rhombohedral Pt3Sn4 (#166), neutral Sn vacancy (7-fold site), tin-rich, 28 atoms/cell / PBEsol / formation energy 1.47 eV
AgSn2Sb3 (Cc), neutral Sb vacancy (site 3 of 3), 36-atom cell, from the pure elements / LDA (remark: doubtful: it includes the strain energy of another functional's geometry) / formation energy 1.11 eV
tetragonal La5Ag2In (#140), neutral native La interstitial, 32 atoms per supercell, pure elements as reference / LDA (remark: doubtful: it includes the strain energy of another functional's geometry) / formation energy 0.49 eV
orthorhombic TaVO5 (#26), neutral Cu interstitial, 28 atoms per supercell, pure elements as reference / HSE06 (remark: doubtful: it includes the strain energy of another functional's geometry) / formation energy 0.89 eV
Mg3ZnGa4 (P-1), neutral Ga-on-Zn antisite, 32-atom cell, from the pure elements / PET-MAD-S 1.6 (machine-learned potential) / formation energy -0.18 eV
tetragonal BaAg2GaGe (#129), neutral Ag vacancy (4-fold site), 30 atoms per supercell, pure elements as reference / r2SCAN / formation energy 0.98 eV
orthorhombic RuPt4NiGe4 (#38), neutral Pt vacancy (site 2 of 2), 30 atoms per supercell, pure elements as reference / HSE06 (remark: doubtful: it includes the strain energy of another functional's geometry) / formation energy 1.59 eV
triclinic Sn8Si7C (#1), neutral Si vacancy (site 3 of 7), 32 atoms per supercell, pure elements as reference / HSE06 (remark: doubtful: it includes the strain energy of another functional's geometry) / formation energy 0.45 eV
tetragonal Mo5Ag2 (#139), neutral Mo on the Ag site, silver-rich, 35 atoms/cell / PBEsol / formation energy -1.02 eV
BaAgCuSb2 (P4/nmm), neutral Sb vacancy (4-fold site), 30-atom cell, from the pure elements / PBEsol / formation energy 1.14 eV
tetragonal RuIrO4 (#109), neutral Ru vacancy, 24 atoms per supercell, pure elements as reference / vdW-DF2 (remark: doubtful: it includes the strain energy of another functional's geometry) / formation energy 4.24 eV
Y2Pt9Ag (P4/mmm), neutral Pt vacancy (site 4 of 4), 24-atom cell, from the pure elements / HSE06 (remark: doubtful: it includes the strain energy of another functional's geometry) / formation energy 1.18 eV
rhombohedral Hf5TiN6 (#155), neutral B interstitial, 48 atoms per supercell, pure elements as reference / PET-MAD-S 1.6 (machine-learned potential) / formation energy 4.95 eV
monoclinic InAl3B4As8 (#8), neutral As on the B site (site 2 of 4), 48 atoms per supercell, pure elements as reference / PBEsol / formation energy 0.59 eV
tetragonal Pb7SSe4Te2 (#107), neutral Se vacancy (site 4 of 4), 28 atoms per supercell, pure elements as reference / GAM (remark: doubtful: it includes the strain energy of another functional's geometry) / formation energy 1.50 eV
cubic Bi2Pd (#225), neutral Pd on the Bi site, palladium-rich, 24 atoms/cell / r2SCAN / formation energy 0.48 eV